DFT results

- monoclinic ScICl [No. 12]: a learned potential, harmonic, on a structure that the potential relaxed and DFT didn't minimum optical mode frequency at Γ from a machine-learning force field (MLFF, imaginary modes negative) 60 cm-1, ω_max(Γ) (MLIP, no LO-TO splitting) 283 cm-1, lowest phonon frequency at cell-doubling wavevectors from a machine-learning potential (negative if imaginary) 19 cm-1, largest imaginary phonon frequency from a machine-learning potential (given as negative, 0 if none) 0 cm-1, maximum phonon frequency (machine-learning potential) 296 cm-1, mean phonon frequency ⟨ω⟩ (MLIP) 153 cm-1
- monoclinic Ca2PbIrO6 [No. 4]: a learned potential, harmonic, on a structure that the potential relaxed and DFT didn't minimum optical mode frequency at Γ from a machine-learning force field (MLFF, imaginary modes negative) 58 cm-1, ω_max(Γ) (MLIP, no LO-TO splitting) 705 cm-1, lowest phonon frequency at cell-doubling wavevectors from a machine-learning potential (negative if imaginary) 24 cm-1, largest imaginary phonon frequency from a machine-learning potential (given as negative, 0 if none) 0 cm-1, maximum phonon frequency (machine-learning potential) 705 cm-1, mean phonon frequency ⟨ω⟩ (MLIP) 308 cm-1
- rhombohedral La7Pt4As6 [No. 166]: PET-OMat, harmonic (on a structure that the potential relaxed and DFT didn't) minimum optical mode frequency at Γ from a machine-learning force field (MLFF, imaginary modes negative) 26 cm-1, ω_max(Γ) (MLIP, no LO-TO splitting) 186 cm-1, lowest phonon frequency at cell-doubling wavevectors from a machine-learning potential (negative if imaginary) 13 cm-1, largest imaginary phonon frequency from a machine-learning potential (given as negative, 0 if none) 0 cm-1, maximum phonon frequency (machine-learning potential) 219 cm-1, mean phonon frequency ⟨ω⟩ (MLIP) 111 cm-1
- orthorhombic CoBeB [No. 43]: a learned potential, harmonic, on a structure that the potential relaxed and DFT didn't minimum optical mode frequency at Γ from a machine-learning force field (MLFF, imaginary modes negative) 231 cm-1, ω_max(Γ) (MLIP, no LO-TO splitting) 681 cm-1, lowest phonon frequency at cell-doubling wavevectors from a machine-learning potential (negative if imaginary) 169 cm-1, largest imaginary phonon frequency from a machine-learning potential (given as negative, 0 if none) 0 cm-1, maximum phonon frequency (machine-learning potential) 690 cm-1, mean phonon frequency ⟨ω⟩ (MLIP) 418 cm-1
- tetragonal RbK5O3 [No. 129]: PET-MAD, harmonic (on a structure that the potential relaxed and DFT didn't) minimum optical mode frequency at Γ from a machine-learning force field (MLFF, imaginary modes negative) 17 cm-1, ω_max(Γ) (MLIP, no LO-TO splitting) 352 cm-1, lowest phonon frequency at cell-doubling wavevectors from a machine-learning potential (negative if imaginary) -35 cm-1, largest imaginary phonon frequency from a machine-learning potential (given as negative, 0 if none) -35 cm-1, maximum phonon frequency (machine-learning potential) 353 cm-1
- orthorhombic Sc2ClF5 [No. 38]: a learned potential, harmonic, on a structure that the potential relaxed and DFT didn't minimum optical mode frequency at Γ from a machine-learning force field (MLFF, imaginary modes negative) 91 cm-1, ω_max(Γ) (MLIP, no LO-TO splitting) 571 cm-1, lowest phonon frequency at cell-doubling wavevectors from a machine-learning potential (negative if imaginary) 10 cm-1, largest imaginary phonon frequency from a machine-learning potential (given as negative, 0 if none) 0 cm-1, maximum phonon frequency (machine-learning potential) 660 cm-1, mean phonon frequency ⟨ω⟩ (MLIP) 274 cm-1
- tetragonal CsOH·2H2O [No. 99]: a learned potential, harmonic, on a structure that the potential relaxed and DFT didn't minimum optical mode frequency at Γ from a machine-learning force field (MLFF, imaginary modes negative) 85 cm-1, ω_max(Γ) (MLIP, no LO-TO splitting) 3809 cm-1, lowest phonon frequency at cell-doubling wavevectors from a machine-learning potential (negative if imaginary) 41 cm-1, largest imaginary phonon frequency from a machine-learning potential (given as negative, 0 if none) 0 cm-1, maximum phonon frequency (machine-learning potential) 3810 cm-1, mean phonon frequency ⟨ω⟩ (MLIP) 1063 cm-1
- tetragonal Ho5O5Br3Cl2 [No. 85]: a learned potential, harmonic, on a structure that the potential relaxed and DFT didn't minimum optical mode frequency at Γ from a machine-learning force field (MLFF, imaginary modes negative) 6 cm-1, ω_max(Γ) (MLIP, no LO-TO splitting) 606 cm-1, lowest phonon frequency at cell-doubling wavevectors from a machine-learning potential (negative if imaginary) 4 cm-1, largest imaginary phonon frequency from a machine-learning potential (given as negative, 0 if none) 0 cm-1, maximum phonon frequency (machine-learning potential) 635 cm-1, mean phonon frequency ⟨ω⟩ (MLIP) 239 cm-1
- Ba2B7O8N3 [C2]: PET-MAD, harmonic (on a structure that the potential relaxed and DFT didn't) minimum optical mode frequency at Γ from a machine-learning force field (MLFF, imaginary modes negative) 28 cm-1, ω_max(Γ) (MLIP, no LO-TO splitting) 1538 cm-1, lowest phonon frequency at cell-doubling wavevectors from a machine-learning potential (negative if imaginary) 14 cm-1, largest imaginary phonon frequency from a machine-learning potential (given as negative, 0 if none) 0 cm-1, maximum phonon frequency (machine-learning potential) 1538 cm-1, mean phonon frequency ⟨ω⟩ (MLIP) 624 cm-1
- orthorhombic RbCrZrF7 [No. 63], element: Cr: PET-OMat, harmonic (on a structure that the potential relaxed and DFT didn't) minimum optical mode frequency at Γ from a machine-learning force field (MLFF, imaginary modes negative) -35 cm-1, ω_max(Γ) (MLIP, no LO-TO splitting) 568 cm-1, lowest phonon frequency at cell-doubling wavevectors from a machine-learning potential (negative if imaginary) -40 cm-1, largest imaginary phonon frequency from a machine-learning potential (given as negative, 0 if none) -40 cm-1, maximum phonon frequency (machine-learning potential) 591 cm-1
- rhombohedral Bi7O12 [No. 148]: PET-MAD, harmonic (on a structure that the potential relaxed and DFT didn't) minimum optical mode frequency at Γ from a machine-learning force field (MLFF, imaginary modes negative) 64 cm-1, ω_max(Γ) (MLIP, no LO-TO splitting) 663 cm-1, lowest phonon frequency at cell-doubling wavevectors from a machine-learning potential (negative if imaginary) 39 cm-1, largest imaginary phonon frequency from a machine-learning potential (given as negative, 0 if none) 0 cm-1, maximum phonon frequency (machine-learning potential) 680 cm-1, mean phonon frequency ⟨ω⟩ (MLIP) 240 cm-1
- Ba2SnCl6 [P31m]: PET-MAD, harmonic (on a structure that the potential relaxed and DFT didn't) minimum optical mode frequency at Γ from a machine-learning force field (MLFF, imaginary modes negative) 53 cm-1, ω_max(Γ) (MLIP, no LO-TO splitting) 244 cm-1, lowest phonon frequency at cell-doubling wavevectors from a machine-learning potential (negative if imaginary) 19 cm-1, largest imaginary phonon frequency from a machine-learning potential (given as negative, 0 if none) 0 cm-1, maximum phonon frequency (machine-learning potential) 257 cm-1, mean phonon frequency ⟨ω⟩ (MLIP) 120 cm-1
- monoclinic Ag2S [No. 15]: PET-MAD, harmonic (on a structure that the potential relaxed and DFT didn't) minimum optical mode frequency at Γ from a machine-learning force field (MLFF, imaginary modes negative) -27 cm-1, ω_max(Γ) (MLIP, no LO-TO splitting) 291 cm-1, lowest phonon frequency at cell-doubling wavevectors from a machine-learning potential (negative if imaginary) -36 cm-1, largest imaginary phonon frequency from a machine-learning potential (given as negative, 0 if none) -36 cm-1, maximum phonon frequency (machine-learning potential) 327 cm-1
- LiCaC2N [P1]: PET-MAD, harmonic (on a structure that the potential relaxed and DFT didn't) minimum optical mode frequency at Γ from a machine-learning force field (MLFF, imaginary modes negative) 167 cm-1, ω_max(Γ) (MLIP, no LO-TO splitting) 1883 cm-1, lowest phonon frequency at cell-doubling wavevectors from a machine-learning potential (negative if imaginary) -7 cm-1, maximum phonon frequency (machine-learning potential) 1967 cm-1
- monoclinic Ag2P3 [No. 12]: PET-MAD, harmonic (on a structure that the potential relaxed and DFT didn't) minimum optical mode frequency at Γ from a machine-learning force field (MLFF, imaginary modes negative) 36 cm-1, ω_max(Γ) (MLIP, no LO-TO splitting) 440 cm-1, lowest phonon frequency at cell-doubling wavevectors from a machine-learning potential (negative if imaginary) -16 cm-1, largest imaginary phonon frequency from a machine-learning potential (given as negative, 0 if none) -16 cm-1, maximum phonon frequency (machine-learning potential) 447 cm-1
- K4Pt3Sb2 [P-3m1]: PET-MAD, harmonic (on a structure that the potential relaxed and DFT didn't) minimum optical mode frequency at Γ from a machine-learning force field (MLFF, imaginary modes negative) 56 cm-1, ω_max(Γ) (MLIP, no LO-TO splitting) 185 cm-1, lowest phonon frequency at cell-doubling wavevectors from a machine-learning potential (negative if imaginary) 17 cm-1, largest imaginary phonon frequency from a machine-learning potential (given as negative, 0 if none) 0 cm-1, maximum phonon frequency (machine-learning potential) 189 cm-1, mean phonon frequency ⟨ω⟩ (MLIP) 108 cm-1
- monoclinic AcNpO4 [No. 15]: PET-OMat, harmonic (on a structure that the potential relaxed and DFT didn't) minimum optical mode frequency at Γ from a machine-learning force field (MLFF, imaginary modes negative) 74 cm-1, ω_max(Γ) (MLIP, no LO-TO splitting) 630 cm-1, lowest phonon frequency at cell-doubling wavevectors from a machine-learning potential (negative if imaginary) 48 cm-1, largest imaginary phonon frequency from a machine-learning potential (given as negative, 0 if none) 0 cm-1, maximum phonon frequency (machine-learning potential) 630 cm-1, mean phonon frequency ⟨ω⟩ (MLIP) 264 cm-1